[transition-state theory on r2SCAN+rVV10] non-crystalline SiCN hydrogenated to 39 at.% H (cell formula Si₃₆N₂₂C₂₈H₅₄), one HF molecule, at one cell's bottleneck, in a ring of 13 Si, 10 C and 3 N atoms, centred 2 Å from the nearest atom of the undisturbed glass, closest contact H to H 1.58 Å (remark: not checked against measurements; the glass is a bond-switching model; for the intact gas, which may also react with the glass; uncertain by an order of magnitude or more; a real film may be far more permeable): log10 permeability coefficient (mol m⁻¹ s⁻¹ Pa⁻¹) for that cell at 200 °C, dilute gas = -15.1, log10 permeability coefficient (mol m⁻¹ s⁻¹ Pa⁻¹) for that cell at 400 °C, dilute gas = -14.9
[PBEsol on r2SCAN+rVV10 geometries] TiO₂ in the rutile structure, (100) film strained 50% of the way to the lattice of RhO2, space group Pnn2, the ideal rutile cell's axes (remark: not checked against measurements): average a-axis dynamical effective charge of titanium = 6.46 e, average Born effective charge of Ti along the b axis = 6.37 e, mean Born effective charge Z*_cc of Ti = 7.50 e, average a-axis dynamical effective charge of oxygen = -3.23 e, average Born effective charge of O along the b axis = -3.19 e, mean Born effective charge Z*_cc of O = -3.75 e
[HSE06 on r2SCAN geometries] a-In–Ga–Zn–O with cation ratio In:Ga:Zn = 1:4:1, O atom (bonded to 3 Ga; 3.86 Å from the defect) at interstitial H (charge +1; as a hydroxyl; nearest metals Ga at 2.5 Å, Zn at 2.5 Å, In at 3.0 Å, Ga at 3.4 Å and In at 3.4 Å) (remark: such values missed their lab check; a learned potential made the glass): electric quadrupole coupling constant C_Q of the O-17 nucleus = 5.06 MHz
[HSE06] an adatom of Sn on free-standing monolayer GaS (remark: not checked against measurements): neutral defect formation energy (α-tin reference) = 2.67 eV